Calculated properties

the transition state for diffusion of H into the Si-terminated hexagonal MoSi2(10-11) surface, the most weakly bound atom of an adsorbed layer of 9.8 H atoms/nm² (7 per cell), with the others left on the surface, between its most stable site up to 2.15 Å deep and that 2.15 to 4.3 Å deep by rev-vdW-DF2 => vibrational frequency of H in the fixed host (lower of two modes across the path) 1186 cm⁻¹, vibrational frequency of H in the fixed host (higher of two modes across the path) 1782 cm⁻¹
one hydrogen atom introduced into the amorphous W4N structure, strongest binding site in one cell, W neighbor distances 1.88/1.94/1.96 Å by r2SCAN (remark: a learned potential made the glass) => vibrational frequency of H in the fixed host (lowest of three modes) 750 cm⁻¹, vibrational frequency of H in the fixed host (middle of three modes) 1132 cm⁻¹, vibrational frequency of H in the fixed host (highest of three modes) 1365 cm⁻¹
transition state of hydrogen in-diffusion at the aluminum-terminated Al3Ta(110) surface, θ_H = 1.4 atoms/nm², between the lowest energy minima in the depth ranges 0–2.15 Å and 2.15–5 Å by rev-vdW-DF2 => vibrational frequency of H in the fixed host (lower of two modes across the path) 1304 cm⁻¹, vibrational frequency of H in the fixed host (higher of two modes across the path) 1483 cm⁻¹